Simulation summary

| Crystal | Symmetry | System | Theory | Electronic density of states near the Fermi level (within about 0.4 eV) [states/eV per atom] |
|---|---|---|---|---|
| NaZnH3 | Pm-3m | - | DFT (PBE) | 0.055 |
| Nb3B4 | Immm, #71 | at a (001) biaxial strain of -2% | r2SCAN meta-GGA | 0.276 |
| KNa4Ba | P-6m2 | - | DFT (PBEsol) | 0.751 |
| GaCCl | P-3m1, #164 | neutral Cl(C), periodic cell with 24 atoms | rev-vdW-DF2 | 0.106 |